DFT results

According to DD-RSH-CAM, the Ir(Nb) defect in ferroelectric LiNbO3 (R3c) (remark: spin-orbit coupling matters here, and is left out; less sure for a partly filled d or f shell; a charge may not be stable) has a trap level Et − Ev (0/-) of 3.22 eV, a trap depth Ec − Et (0/-) of 2.97 eV, a trap level Et − Ev (-/2-) of 3.55 eV, a trap depth Ec − Et (-/2-) of 2.64 eV, a trap level Et − Ev (2-/3-) of 5.70 eV and a trap depth Ec − Et (2-/3-) of 0.50 eV.
According to hybrid DFT (HSE06), the H(i)-W(Hf) complex in ordered Hf0.5Zr0.5O2 (Pc) (net spin 1 μB at charge -2 and 0 μB at charge -3, in a metastable form at charge -3) has a trap level Et − Ev (2-/3-) of 5.29 eV and a trap depth Ec − Et (2-/3-) of 0.33 eV.
According to r²SCAN+rVV10 with HSE06 band edges, the O(i) defect in sphalerite-type CdTe (remark: a lower state may be missing; spin-orbit coupling matters here, and is left out) has a trap level Et − Ev (0/2-) of 1.18 eV and a trap depth Ec − Et (0/2-) of 0.39 eV.
At the HSEsol level, the Mg(Ga)-Al(Ga) complex in beta-Ga2O3 (in its lowest form at each charge) (remark: not checked against measurements) shows a trap level Et − Ev (+/0) of 0.43 eV, a pressure coefficient of ε(+1/0) − EV of -7 meV/GPa and a pressure derivative of the (+1/0) level depth below the conduction-band minimum of 52 meV/GPa.